Calculated properties

r2SCAN gives an AgAuIn(110) slab (space group I4mm) (10.1 Å thick film) an average nearest-neighbor distance of 2.903 Å, a film thickness (nucleus to nucleus) of 7.992 Å and a min. internuclear distance of 2.897 Å.